Computed values

r²SCAN+rVV10 gives a single W adatom on one layer of pseudomorphic Pd on Ru(0001) (remark: functionals disagree on its spin; the added element's arrangement is assumed) a nearest-neighbor Pd distance at the lowest-energy site of 2.44 Å, a height above the topmost atom of the clean surface at the most stable adsorption site of 1.87 Å, a Bader charge in the most favourable adsorption site of 0.66 e, a size of the adatom's Hirshfeld spin moment at its lowest-energy binding site of 2.49 μ_B and a ΔE(hcp − fcc) of -0.067 eV.

r²SCAN+rVV10 predicts that Pd adatom on Pd(1 ML)/W(110), pseudomorphic (remark: the added element's arrangement is assumed) has a shortest adatom–Pd bond length at the saddle point of the hop with the lowest activation energy of 2.55 Å, a vertical distance above the clean surface's outermost atom at the saddle of the minimum-barrier hop of 2.09 Å, a Bader charge in the transition state (TS) of the easiest hop of -0.16 e and an adatom spin moment magnitude (Hirshfeld) at the lowest-barrier hopping saddle point of 0.00 μ_B.

DFT (PBEsol) predicts that a single Cu adatom on Pd(110) has a shortest adatom–Pd bond length at the saddle point of the hop with the lowest activation energy of 2.39 Å, a vertical distance above the clean surface's outermost atom at the saddle of the minimum-barrier hop of 1.04 Å, a Bader charge in the transition state (TS) of the easiest hop of 0.21 e and an adatom spin moment magnitude (Hirshfeld) at the lowest-barrier hopping saddle point of 0.00 μ_B.